Computed values

* clean copper (100) surface, ordered monolayer of the thiol C4H10S (R-SH → RS* + ½ H2, R = butyl), 2-molecule cell, 5.26 molecules/nm²: BEEF-vdW on rev-vdW-DF2 geometries (remark: not checked against measurements) work function of the unfunctionalized surface 4.74 eV